DFT results

formula & space group & case & method & remark & relaxation energy (charge +1, from the geometry of charge 0) [eV] & Huang Rhys factor (charge +1, from the geometry of charge 0) & effective phonon energy (charge +1, along the +1/0 configuration coordinate) [meV] & relaxation energy (charge 0, from the geometry of charge +1) [eV] & Huang Rhys factor (charge 0, from the geometry of charge +1) & effective phonon energy (charge 0, along the +1/0 configuration coordinate) [meV] \\
\hline
α-Al2O3 & R-3c & Ga on Al's site next to a vacancy of O, net spin 1 μB at charge +1 and 0 μB at charge 0 & DD-r²SCAN & one charge is never the lowest (negative U); such values missed their lab check & 1.92 & 54 & 30 & 1.92 & 56 & 29 \\